lutetium- and fluorine-doped TiO2 of the α-PbO2 type (1 Lu in place of titanium and 1 F in place of oxygen in 8 formula units), most stable configuration found, fully relaxed cell, P1 symmetry by r2SCAN+rVV10 (remark: not checked against measurements; the α-PbO2-type cell's phonons weren't tested) => smallest of the lattice parameters a, b and c 4.616 Å, middle value of the three lattice constants 4.951 Å, length of the longest cell axis 5.531 Å, V_cell/Z 31.59 Å3, maximum atomic offset with respect to the ideal structure 0.27 Å
a-In-Zn-O (cation ratio In:Zn = 5:1), In atom (bonded to 5 O; 2.80 Å from the defect) at an O vacancy holding one H (charge +1; as H on metal; the missing O was bonded to 4 In; nearest metals In at 2.0 Å, In at 2.2 Å, In at 2.8 Å, In at 3.0 Å and In at 3.6 Å) by r²SCAN (remark: not checked against measurements; a learned potential made the glass; without the cell's charged background, about 0.2 eV higher per unit of positive charge; with the core hole its sign may differ) => ΔEB(In 1s, initial state) with respect to the pristine-film In average 0.26 eV, change in the atom's initial-state In 1s binding energy on introducing the defect 0.17 eV